First-principles data

- Chevrel-phase YMo$_{6}$Se$_{8}$: DFT (r2SCAN) heat of formation -0.8 eV/atom
- Rb$_{2}$BeSiO$_{4}$ (space group F$\bar{4}$3m, #216): PBE0 heat of formation -2.5 eV/atom
- ThSi4O10 (space group P4/ncc): DFT (r2SCAN) heat of formation -3.1 eV/atom
- NaLiZnTe$_{2}$ (space group P3m1, #156): r2SCAN+rVV10 heat of formation -0.9 eV/atom
- Na4TlSe (space group Cmcm): DFT (PBE) heat of formation -0.6 eV/atom
- LiZnF$_{3}$ (space group R3c, #161): DFT (r2SCAN) heat of formation -2.8 eV/atom
- Cd$_{2}$TlAsTe (space group P3m1, #156): r2SCANh heat of formation -0.3 eV/atom
- PbBrCl$_{3}$ (space group P2$_{1}$/m, #11): r2SCAN+rVV10 heat of formation -0.9 eV/atom